DFT results

We ran rev-vdW-DF2 on Si/Ti-terminated TiSi(210) with one Si atom 3.4 Å below the surface replaced by Ga (lattice parameters b < c < a) and found that its height of Ga above the clean surface's top atoms is -3.33 Å, its displacement of Ga from the lattice site is 0.06 Å, its distance from Ga to the nearest Si is 2.42 Å, its distance from Ga to the nearest Ti is 2.56 Å, its Bader charge of Ga is -0.94 e and its largest displacement of a host atom is 0.08 Å.

When Ga substituting for one Si atom at a depth of 5.3 Å in Si-terminated ZrSi<sub>2</sub>(021) (axes c < a < b) is calculated with rev-vdW-DF2, the height of Ga above the clean surface's top atoms is -5.28 Å, the displacement of Ga from the lattice site is 0.01 Å, the distance from Ga to the nearest Si is 2.62 Å, the distance from Ga to the nearest Zr is 2.85 Å, the Bader charge of Ga is -0.28 e and the largest displacement of a host atom is 0.06 Å.

When Si/Ti-terminated Ti<sub>5</sub>Si<sub>3</sub>(0001) with one Si atom 2.6 Å below the surface replaced by Ga is calculated with rev-vdW-DF2, the height of Ga above the clean surface's top atoms is -2.57 Å, the displacement of Ga from the lattice site is 0.01 Å, the distance from Ga to the nearest Ti is 2.61 Å, the distance from Ga to the nearest Si is 2.98 Å, the Bader charge of Ga is -1.37 e and the largest displacement of a host atom is 0.05 Å.